First-principles data

At the DFT-r2SCAN level, Ba2Mg6Au3 [P-62m, no. 189] shows a shear modulus μ of 12.8 GPa, a modulus of elasticity of 34.7 GPa, a Poisson's ratio (μ) of 0.35, a ρ_calc of 5.73 g/cm³, a bulk modulus −V(∂P/∂V) of 39.8 GPa and an elastic anisotropy (universal index) of 0.11.
At the DFT-r2SCAN level, ordered In0.25Ga1.75O3 [P-1, no. 2] shows a shear modulus μ of 74.8 GPa, a modulus of elasticity of 196 GPa, a Poisson's ratio (μ) of 0.31, a ρ_calc of 6.04 g/cm³, a bulk modulus −V(∂P/∂V) of 172 GPa and an elastic anisotropy (universal index) of 0.74.